Computed values

Compound & Space group & Functional & Remark & Mixing energy relative to ScBiTe and ScBiSe in the P4/nmm structure [meV per atom] \\
\hline
Sc$_2$Bi$_2$TeSe & #99 & r²SCAN+SOC & doubtful: it includes the strain energy of another functional's geometry & 21.50 \\